DFT results

| Compound | Symmetry | Case | Method | Remark | Result |
|---|---|---|---|---|---|
| C24H15F6O8PSe8 | P-1 | - | SevenNet-l3i5+D3(BJ) (machine-learned potential) | - | GH 5.49 GPa; E_Hill 14.37 GPa; Poisson's ratio (Voigt–Reuss–Hill average) 0.309 |
| Cd2GaLiS4 | I-4 | on the lattice of LiCd2GaSe4 | MACE-MPA-0 (machine-learned potential) | - | GH 18.10 GPa; E_Hill 42.51 GPa; elastic stiffness coefficient c11 38.78 GPa; elastic stiffness coefficient c12 14.04 GPa; elastic stiffness coefficient c13 13.51 GPa; elastic stiffness coefficient c33 36.30 GPa |
| Mg3LuAl2N3O3 | C2/m | - | r2SCAN | - | GH 144.8 GPa; E_Hill 347.1 GPa; Poisson's ratio (Voigt–Reuss–Hill average) 0.198; longitudinal sound speed in the polycrystalline material 8.349 km s⁻¹; aggregate shear-wave velocity VS 5.123 km s⁻¹ |
| MgS3SeZn3 | Cm | - | PET-OMAD-S+D3(BJ) (machine-learned potential) | - | GH 26.05 GPa; E_Hill 69.66 GPa; Poisson's ratio (Voigt–Reuss–Hill average) 0.337; longitudinal sound speed in the polycrystalline material 5.103 km s⁻¹; aggregate shear-wave velocity VS 2.531 km s⁻¹; θD from elastic constants 310.6 K |
| BeCd5S4Te2 | P3m1 | - | PBEsol | - | GH 17.21 GPa; E_Hill 46.82 GPa; elastic stiffness coefficient c11 77.36 GPa; elastic stiffness coefficient c12 44.21 GPa; elastic stiffness coefficient c13 40.07 GPa; elastic stiffness coefficient c33 102.7 GPa |
| Ag2Cu2Rh3 | Amm2 | - | PET-OMat-S (machine-learned potential) | - | GH 59.49 GPa; E_Hill 157.6 GPa; max. Γ phonon freq. (computed cell) 234.6 cm⁻¹; ΔE relative to the Cmcm configuration -11.91 meV atom⁻¹; Poisson's ratio (Voigt–Reuss–Hill average) 0.325; longitudinal sound speed in the polycrystalline material 4.646 km s⁻¹ |
| Al2Ba2InS8V | P-42m | - | HSE06 | - | GH 16.36 GPa; E_Hill 41.86 GPa; elastic stiffness coefficient c11 51.72 GPa; elastic stiffness coefficient c12 16.31 GPa; elastic stiffness coefficient c13 15.63 GPa; elastic stiffness coefficient c33 94.88 GPa |
| Al6Co3PtRu2 | P4/mmm | - | PET-OMat-S (machine-learned potential) | - | GH 88.09 GPa; E_Hill 226.8 GPa; elastic stiffness coefficient c11 243.6 GPa; elastic stiffness coefficient c12 145.5 GPa; elastic stiffness coefficient c13 132.9 GPa; elastic stiffness coefficient c33 295.6 GPa |
| GeHfTa | I4/mmm | - | MACE-MPA-0 (machine-learned potential) | - | GH 60.15 GPa; E_Hill 160.6 GPa; elastic stiffness coefficient c11 197.3 GPa; elastic stiffness coefficient c12 175.3 GPa; elastic stiffness coefficient c13 107.1 GPa; elastic stiffness coefficient c33 289.4 GPa |
| B4BaNb | P6/mmm | - | PET-OMat-S (machine-learned potential) | - | GH 156.5 GPa; E_Hill 351.7 GPa; elastic stiffness coefficient c11 454.3 GPa; elastic stiffness coefficient c12 97.35 GPa; elastic stiffness coefficient c13 5.14 GPa; elastic stiffness coefficient c33 322.0 GPa |
| H5InK2 | P4/mmm | - | PBEsol | - | GH 10.50 GPa; E_Hill 26.28 GPa; elastic stiffness coefficient c11 33.83 GPa; elastic stiffness coefficient c12 1.36 GPa; elastic stiffness coefficient c13 9.22 GPa |
| BaIrK2O5 | Immm | - | MACE-MPA-0 (machine-learned potential) | - | GH 29.17 GPa; E_Hill 75.10 GPa; Poisson's ratio (Voigt–Reuss–Hill average) 0.287; longitudinal sound speed in the polycrystalline material 4.269 km s⁻¹; aggregate shear-wave velocity VS 2.332 km s⁻¹; θD from elastic constants 302.4 K |
| AgCa2Pt3 | R-3m | - | MACE-MPA-0 (machine-learned potential) | - | GH 42.96 GPa; E_Hill 112.5 GPa; elastic stiffness coefficient c11 174.6 GPa; elastic stiffness coefficient c12 71.51 GPa; elastic stiffness coefficient c13 61.16 GPa; elastic stiffness coefficient c33 154.5 GPa |
| F6Li2W | P312 | - | MACE-MPA-0 (machine-learned potential) | doubtful: it relaxed to a cell whose proportions differ from the given one's by over 8% | GH 10.57 GPa; E_Hill 28.24 GPa; elastic stiffness coefficient c11 67.76 GPa; elastic stiffness coefficient c12 27.59 GPa; elastic stiffness coefficient c13 14.46 GPa; elastic stiffness coefficient c33 32.90 GPa |
| FeGaZr4 | P4/mcc | - | PET-OMat-S (machine-learned potential) | - | GH 39.46 GPa; E_Hill 104.2 GPa; elastic stiffness coefficient c11 151.6 GPa; elastic stiffness coefficient c12 85.84 GPa; elastic stiffness coefficient c13 52.31 GPa; elastic stiffness coefficient c33 186.1 GPa |
| In2Ga5As7 | R3m | - | PET-OMat-S+D3(BJ) (machine-learned potential) | - | GH 32.25 GPa; E_Hill 82.20 GPa; elastic stiffness coefficient c11 107.5 GPa; elastic stiffness coefficient c12 38.39 GPa; elastic stiffness coefficient c13 32.90 GPa; elastic stiffness coefficient c33 123.4 GPa |